Computed values

DFT (r2SCAN) predicts that P-site-doped AlP (F-43m) with 7.6×10²⁰ C atoms per cm³ (3.12% of that sublattice) (periodic array of neutral dopants, at the undoped r2SCAN lattice, no spin-orbit coupling) (remark: not checked against measurements) has a distance of EF below the VB edge (undoped host, equal number of holes, jellium countercharge) of 0.129 eV. DD-PBE0 on HSE06 geometries predicts that S on Ge's site next to Si on Ge's site in diamond-cubic Ge [Fd-3m] (at the measured lattice, charge +1, spin 1/2, about Cs symmetry, nucleus: Ge with 4 Ge at 2.44 to 2.45 Å, 6.09 Å from the atom with the most spin, mean of 2 alike) (remark: the isotropic part lacks core polarization) has an isotropic ⁷³Ge hyperfine constant of -12.1 MHz and a b(⁷³Ge) (hyperfine tensor with A∥ = a + 2b) of -1.11 MHz. rev-vdW-DF2 gives adsorbed SiH₂Cl₂ on the Si-terminated tetragonal-phase WSi₂(112) slab with a preadsorbed CH₃ coverage of 4.8 nm⁻² (1.24 nm² cell) a sum of net atomic Bader charges over the adsorbate of -0.01 e, a ΔΦ_ads of 0.24 eV and an upper end of the adsorbate's harmonic vibrational spectrum of 2212 cm^-1. DFT (r2SCAN) gives an excess helium atom in a-Ta₄N₅ (in one cell, at the highest saddle of the easiest endless path, with nearby atoms N 1.88, N 1.88, N 1.90, Ta 1.98, Ta 2.44, Ta 2.48 Å away) (remark: a learned potential made the glass) an AIM charge of He of -0.08 e, an approximate partial volume of He of 6.0 Å^3 and a max. displacement u_max of the host atoms (reached by N) of 0.26 Å. r2SCAN+rVV10 predicts that a Re_Bi center in paraguanajuatite (dibismuth triselenide) has a Q_Bader(Re), q = +2 of 1.11 e and a Q_Bader(Re), q = +1 of 1.08 e. hybrid DFT (HSE06) predicts that a freestanding β-phase ZrNCl monolayer with one N atom replaced by P (remark: one charge is never the lowest in HSE06 (negative U); such values missed their lab check) has an E(2+/+) - E_VBM of 1.91 eV, an E_CBM - E(2+/+) of 0.98 eV, a (+2/+1) transition level referenced to vacuum of -5.52 eV, an E(+/0) - E_VBM of 0.83 eV, an E_CBM - E(+/0) of 2.06 eV and a (+1/0) transition level referenced to vacuum of -6.60 eV. r2SCAN ΔSCF on r2SCAN+rVV10 geometries gives a C atom (in C10H15Sr; bonded to 3 C and Sr; one of 5 alike) of reacted Sr(C5Me5)2 (split into C10H15Sr (on O) and C10H16 (with H from the slab, with no bond to the surface)) on α-cristobalite SiO₂ (101) with silanol number αOH = 4.9 nm⁻² (single silanols) (coverage 0.61 per nm²) (remark: not checked against measurements; other products may be lower) a core-level C 1s binding-energy shift (relative to C bonded to 3 C and Sr in gaseous Sr(C5Me5)2) of -0.26 eV, an initial-state part of the C 1s shift (relative to C bonded to 3 C and Sr in gaseous Sr(C5Me5)2) of 0.21 eV and a final-state (screening) part of the C 1s shift (relative to C bonded to 3 C and Sr in gaseous Sr(C5Me5)2) of -0.47 eV. r2SCAN+rVV10 on rescaled rev-vdW-DF2 geometries gives outward oxygen transport at the (111)-oriented palladium surface (the most weakly bound atom of an adsorbed layer of 10.1 O atoms/nm² (6 per cell), with the others left on the surface, from its most stable site 2.15 to 4.3 Å deep to that up to 2.15 Å deep) (remark: not checked against measurements; the saddle leads to a state with another adatom moved) an overall energy barrier without zero-point correction of 0.66 eV. B3LYP-D4/C-PCM with no outer waters predicts that aqueous [WO(C2HO4)(C2O4)2(H2O)]⁻ (pentagonal bipyramidal, singlet, ligand bound by 5 carboxyl O, protonated at carboxyl O; ligand, in any protonation state: oxalate) has a shortest tungsten–carboxyl oxygen bond length of 2.036 Å, a greatest interatomic distance between tungsten and a carboxyl oxygen bonded to it of 2.118 Å, a tungsten–oxo bond distance of 1.701 Å and a W–O(H2O) bond length of 2.157 Å. HSE06 on r2SCAN+rVV10 geometries predicts that P42/nmc-phase Hf₀.₅Zr₀.₅O₂ whose cation sites are 6.25% Ag and whose O sites are 4.69% vacant, the vacancies compensating the dopant (stress-free, one quasi-random Hf15Zr15Ag2O61 cell) (remark: not checked against measurements; the tetragonal cell is distorted, and is tetragonal only on average) has a calculated band gap (counting any defect levels) of 4.66 eV. optB88-vdW//rev-vdW-DF2 gives MoBr₄ adsorbed on Si-terminated Mo₃Si(110) with 8.9 × 10¹⁴ atoms/cm² of predeposited Si (1.35 nm² cell) (remark: the same calculation in rev-vdW-DF2 missed its lab check on clean surfaces; an adsorbed state may be short-lived; it may split as it lands) a ΔΔE_ads vs. clean surface (positive = weaker binding) of 1.12 eV. DFT (r2SCAN) predicts that Si on Te's site in ZnTe [F-43m] (charge -2) has an isotropic on-site force constant of Si of 11.8 eV/Å². harmonic transition-state theory on rev-vdW-DF2 predicts that N₂O* decomposition to N₂* + O* over Mo(110) in the presence of coadsorbed ethylcyclopentadienyl (EtCp) at 2.3 nm⁻² (1.75 nm² cell) (remark: this method missed its lab check on clean surfaces' barriers) has a lg(k_rev/s⁻¹) at 300 °C, site-normalised, unit coverages of -11.8 and a log10 of the reactive sticking probability at 300 °C, assuming no blocking by the layer of 0.0. DFT (r2SCAN) gives a Re_C center in diamond (carbon) (net spin 2 μB at charge +1 and 1 μB at charge 0) (remark: such values missed their lab check) a Franck–Condon shift dFC in charge state +1, from the geometry of charge state 0 of 0.04 eV, a SHR in charge state +1, from the geometry of charge state 0 of 0.41, an effective phonon energy at charge +1, +1/0 configuration coordinate of 92 meV, a Franck–Condon shift dFC in charge state 0, from the geometry of charge state +1 of 0.04 eV, a SHR in charge state 0, from the geometry of charge state +1 of 0.41 and an effective phonon energy at charge 0, +1/0 configuration coordinate of 93 meV. r2SCAN on HSE06 geometries gives Cd on Si's site in beta-Si3N4 [P63/m] (charge -1, spin 1/2, about Cs symmetry, nucleus: N with 3 Si at 1.72 to 1.74 Å, 2.73 Å from the atom with the most spin, mean of 2 alike) (remark: in a test radical the isotropic part was over 25% off the all-electron value) a ¹⁴N Fermi contact hyperfine constant of 1.81 MHz and an axial part b of the ¹⁴N hyperfine interaction (A∥ = a_iso + 2b) of 1.66 MHz. hybrid DFT (HSE06) predicts that Cu on Cd's site in zinc-blende CdTe [F-43m] (in its lowest form at each charge) (remark: not checked against measurements) has a relaxation volume (charge state -1, electron reservoir at the VBM) of -22.8 Å^3, a charge-state -1 relaxation volume, Fermi level pinned to the conduction band edge of -36.6 Å^3, a slope of defect formation energy vs. (001) biaxial tensile strain, charge state -1, Fermi level at VBM of 40 meV/% and a rate of change of formation energy with axial tensile strain, stress applied along [110] only, charge -1, electron chemical potential at the valence band maximum of 20 meV/%. r2SCAN on r2SCAN+rVV10 geometries gives a substrate-free GeO₂ film (tetragonal rutile, P42/mnm) with (100) orientation and 6 layers of cations (2×2 cell, with 5 H2O taken up on each face per 51 Å² cell) (remark: the same calculation in r2SCAN+rVV10 missed its lab check) a surface energy (mean of both faces, relative to the crystal and free H2O at 0 K) of -0.38 J/m2 and a total-energy change on adsorption per H₂O added to the pristine slab (negative if stabilizing) of -0.992 eV. RPBE//rev-vdW-DF2 gives CHCHCCHCH adsorbate on NiAl(100), Al-terminated (remark: the same calculation in rev-vdW-DF2 missed its lab check) a formation energy with CH₄(g) and H₂(g) as reference states of 5.15 eV. DD-PBE0 on HSE06 geometries gives Al on Hf's site next to Sc on Hf's site in monoclinic HfO2 [P21/c] (charge -1, spin 1/2, about C1 symmetry, nucleus: Hf with 7 O at 2.04 to 2.25 Å, 6.7 Å from the atom with the most spin) (remark: this charge is never the stable one; the isotropic part lacks core polarization) a ¹⁷⁷Hf isotropic hyperfine parameter a_iso of 1.42 MHz and a dipolar ¹⁷⁷Hf hyperfine coupling constant T (A∥ = a_iso + 2T) of 0.18 MHz. DFT (r2SCAN) gives the Si_In–v_Ga pair in CuAu-I ordered InGaAs₂ [P4̄m2] (In and Ga in alternate (001) planes (the real alloy is mostly random), charge -2) (remark: such values missed their lab check, which had only other elements; one k-point can split like atoms by about 0.3 eV) an initial-state Ga 2p core-level binding-energy shift relative to the perfect crystal, averaged over 2 atoms 5.4 Å from the defect center of -0.66 eV and an In 3d EB(defective) − EB(pristine) in the initial-state picture for an atom 6.1 Å from the defect centre of -0.54 eV. RPBE//rev-vdW-DF2 predicts that atomic H adsorbed on Si-terminated TaSi2(10-12) precovered with 7.9 CH3O per nm² (1.53 nm² cell) (remark: the same calculation in rev-vdW-DF2 missed its lab check on clean surfaces; the surface itself rearranges; the layer rearranges into a lower form than its reference; the layer has a lower arrangement that the search missed; the search may have missed a lower arrangement of the layer; may include a further rebuilding of the surface) has a formation energy w.r.t. H₂ gas of -0.19 eV and a ΔΔE_ads vs. clean surface (positive = weaker binding) of 0.03 eV. r2SCAN+rVV10 gives a C atom (bonded to 3 H and Al; one of 2 alike) of intact adsorbed AlMe2Cl on a-Si₂N₂O carrying 1.7 NH₂, 3.4 OH and 3.4 NH groups per square nanometre (coverage 0.85 per nm²) (remark: one small patch, and a learned potential made the glass; the surface is metastable, as it has a lower form) a minimum C–H bond length of 1.09 Å, a longest C–H bond of 1.10 Å, a bond length d(C-Al) of 1.95 Å and a vertical position with respect to the top non-H surface atom prior to adsorption of 1.1 Å. r2SCAN+rVV10 predicts that one Ca atom on free-standing monolayer 1H-WSe2 with a vacancy of one W and three of its Se neighbours (cut from the upper face) (where it lands from below) (remark: this method missed its lab check) has a h above the central plane of the sheet of -2.34 Å. r2SCAN+rVV10//rev-vdW-DF2 gives the reaction NiCl2* → NiCl* + Cl* on Ni-terminated δ-Ni2Si(100) (axes b < a < c) precovered with 9.6 O per nm² (1.05 nm² cell) (remark: the same calculation in rev-vdW-DF2 missed its lab check on clean surfaces' barriers; the surface itself rearranges; an adsorbed state may be short-lived; it may split as it lands; the layer has a lower arrangement that the search missed; the barrier may be too high, as the path starts above the reactants' lowest state; the layer rearranges into a higher form than its reference, and a lower one may exist; may include a further rebuilding of the surface; the saddle is mainly another motion than the bond's breaking) an energy barrier for the surface reaction from the adsorbed initial state of 0.29 eV. r2SCAN + T-matrix and Boltzmann transport predicts that Mo on In's site in bixbyite In2O3 [Ia-3] (C2-symmetric In site, charge +2, 1 unpaired electron, no free-carrier scattering, 1e20 defects/cm³, 300 K, relaxation-time approximation) (remark: this method missed its lab check on dopants that give free carriers; the defect's scattering is probably a little low; leaves out scattering by the defect's spin or reorientation) has a 50% accumulation frequency of the lattice thermal conductivity of 1.4 THz and a phonon mean free path at 50% cumulative thermal conductivity of 130 nm. HSE06 on r2SCAN+rVV10 geometries predicts that layered hexagonal (held flat) ZnO with Se on 4.17% of the anion sites (stress-free, Zn48O46Se2 cell) (remark: not checked against measurements) has a total energy relative to the wurtzite structure of 165.9 meV per formula unit. rev-vdW-DF2 gives the band of the Al-N stretch of NH2 bonded to Al (the higher in wavenumber of 2 such; one mode per cell) at the reacting site before the step N-H* + MoO2Cl2 → N-MoO2Cl* + HCl on AlN(101̄0) passivated with one NH₂ group on every outermost Al and one H atom on every outermost N (0.9 nm² cell) (remark: not checked against measurements; less sure, as it couples to atoms that were held) an IR intensity per cell with the field normal to the surface of 41 km/mol. hybrid DFT (HSE06) gives polar o-ZrO₂ co-doped on the cation sublattice with Ge (3.12%) and Sn (3.12%) (stress-free, one quasi-random Zr30GeSnO64 cell, single domain, axis 1 the long one and 3 along the polarization as counted from fluorite) (remark: not checked against measurements) a piezoelectric coefficient e33 of -1.74 C m⁻², a piezoelectric coefficient e31 of -2.72 C m⁻², a piezoelectric coefficient e32 of -2.02 C m⁻², a piezoelectric coefficient e15 of -0.47 C m⁻² and a piezoelectric coefficient e24 of 0.77 C m⁻². hybrid DFT (HSE06) gives amorphous SnO₂ with an O vacancy (remark: a learned potential made the glass; probably too shallow; leaves out levels buried in the valence band; some of its traps are shallow in r2SCAN, and may ionise in a larger cell) a standard deviation over sites of the occupied Kohn-Sham defect level, charge 0 of 0.39 eV. DFT (r2SCAN) gives a Ge_La center in A-lanthanum sesquioxide (charge -3) (remark: such values missed their lab check) an O 1s EB(defective) − EB(pristine) in the initial-state picture for an atom 2.2 Å from the defect centre of 0.08 eV, an O 1s EB(defective) − EB(pristine) in the initial-state picture for an atom 2.4 Å from the defect centre of 0.41 eV, an O 1s EB(defective) − EB(pristine) in the initial-state picture for an atom 2.7 Å from the defect centre of -0.61 eV, an O 1s EB(defective) − EB(pristine) in the initial-state picture for an atom 3.0 Å from the defect centre of -0.68 eV, an O 1s EB(defective) − EB(pristine) in the initial-state picture for an atom 3.3 Å from the defect centre of -0.55 eV and an initial-state O 1s core-level binding-energy shift relative to the perfect crystal, averaged over 2 atoms 3.4 Å from the defect center of -0.54 eV. rev-vdW-DF2 gives the reaction Ru(CH2CHCH2)2(cod)* → Ru(CH2CHCH2)(CH2CCH2)(cod)* + H* on Ru(0001) precovered with 1.9 CH2CHCH2 per nm² (1.59 nm² cell, cod: 1,5-cyclooctadiene) (remark: this method missed its lab check on clean surfaces' barriers; any barrier to entering the layer is left out) a transition-state energy referenced to the vapour-phase reactant of -0.54 eV. r2SCAN with semicore states predicts that a Ga atom (bonded to 4 O at 1.80 to 1.90 Å) in gallium zinc oxide (amorphous, 1 Ga per 5 Zn) (defect-free, quenched sample 6) (remark: such values missed their lab check; a learned potential made the glass) has a ⁷¹Ga C_Q of 19.8 MHz.